First-principles data

Compound; Symmetry; Functional; Remark; Result
ScZr2N3; Immm; isotropic Eliashberg theory in PBEsol; -; T_c (isotropic Migdal–Eliashberg) 2.0 K
tetragonal CaCo₂P₂; I4/mmm; GGA-PBEsol; -; "mean current spin polarization ⟨P⟩ (e-ph scattering only) -21 %; maximum spin polarization of the phonon-limited current over all directions 22 %; absolute value of the average spin polarisation of the phonon-limited current 21 %; ρ_ph(300 K) along the most conductive axis 14.87 μΩ-cm"
monoclinic AgZnInS₃; Cm; HSE06 hybrid DFT; -; calculated smallest direct band-gap energy E_g,dir 1.58 eV
rhombohedral CaBi₂Te₄; R3̄m; HSE06 hybrid DFT; -; "calculated smallest direct band-gap energy E_g,dir 1.61 eV; D_calc 6.39 g/cm3; energy above the convex hull of competing phases 23 meV/atom"
hexagonal W₂N₃; P6₃/mmc; r2SCAN meta-GGA; -; "ω_p,mid/ω_p,max (principal values) 1; total solar absorptance of a smooth, flat surface 64 %; light transmittance τ_v of a layer of thickness 200 nm under daylight illumination 1 %; quasi-static Q_LSPR (−ε_1/ε_2) at 555 nm 0.00; reflectance at 555 nm 33 %; variation of reflectance R with polarisation at 555 nm 9 points"
hexagonal delafossite AgFeO₂; -; HSE06, on the structure from r²SCAN+U, of the electrons alone, at long wavelengths; -; "n_HSE06 2.474; HSE06 birefringence 0.132"
monoclinic Zr₄GeTe₅; C2/m; r²SCAN+rVV10; -; magnetic moment per atom 0.0 μB/atom
monoclinic GaCrO₃; C2/m; r2SCAN meta-GGA; -; "D_calc 5.35 g/cm3; energy above the convex hull of competing phases 6 meV/atom; cohesive energy of the solid 5.22 eV per atom"
orthorhombic BaCaF₄; Cmc2₁; r²SCAN, of the electrons alone, at long wavelengths; -; "n_max − n_min 0.025; refractive index (RI) 1.485"
trigonal Ti₆Ga₂C(202̄1) surface; P3̄m1; r2SCAN meta-GGA; -; surface energy γ 1.9 J/m2
trigonal Y₂ScN₃; P3̄m1; r2SCAN meta-GGA; -; "D_calc 5.40 g/cm3; energy above the convex hull of competing phases 52 meV/atom; cohesive energy of the solid 6.42 eV per atom"
orthorhombic TaNb₂Al; Cmmm; r²SCAN, with independent particles; -; "193 nm k value of the film 2.74; optical constant n of the film at a wavelength of 193 nm 1.38; thickness giving an optical density (OD) of 3 at a wavelength of 193 nm 40 nm"
orthorhombic Ir₇Zn₅B₃; Pmma; r2SCAN meta-GGA; -; "modulus of elasticity in shear 95 GPa; E 251 GPa"
Sr2LaTa3O11; Immm; MPB, on r²SCAN with the gap of HSE06; -; minimum center-to-center spacing of two waveguides at a wavelength of 633 nm 1090 nm
pyrochlore Tm₂Mn₂O₇; -; HSE06 hybrid DFT; 4f levels left out; calculated smallest direct band-gap energy E_g,dir 2.81 eV
cubic Cu₄AgSn(111) surface; F4̄3m; r2SCAN meta-GGA; -; surface energy γ 1.2 J/m2